Calculated properties

Ti6Al2InN3 (C2/m); SG4; energy of formation -1.18 eV/atom
RbKNaTaSe4 (No. 82); LDA (remark: doubtful: it includes the strain energy of another functional's geometry); energy of formation -0.99 eV/atom